First-principles data

crystal & symmetry & functional & shear modulus G [GPa] & elastic modulus [GPa] \\
\hline
hexagonal B1 Hf2 In1 & P6$_3$/mmc & r²SCAN & 72 & 177 \\
cubic Fe6 H1 Si2 & Fm$\bar{3}$m & r²SCAN & 77 & 200 \\
tetragonal Cd28 O5 S23 & P$\bar{4}$m2 & r2SCAN+rVV10 & 16 & 45 \\
Nb$_2$CS MAX phase & P6$_3$/mmc & LDA & 117 & 300 \\
TaOs4Al3 & P4/mmm & r²SCAN & 137 & 352 \\
monoclinic In1 O4 Sr1 Tl1 & P2$_1$/m & r²SCAN & 56 & 146 \\
HfTi2In & P4/mmm & r²SCAN & 58 & 146 \\
cubic In1 O1 Sc3 & Pm$\bar{3}$m & r²SCAN & 68 & 168 \\
orthorhombic In2 Mg1 N2 S2 Zn1 & Pca2$_1$ & r²SCAN & 39 & 104 \\
monoclinic Ga2 O6 Ti7 & C2/m & r²SCAN & 103 & 259 \\
TiV & Pm-3m & r²SCAN & 61 & 156 \\
orthorhombic Cu1 Ga1 O4 Zn2 & Pmn2$_1$ & GGA-PBEsol & 33 & 91 \\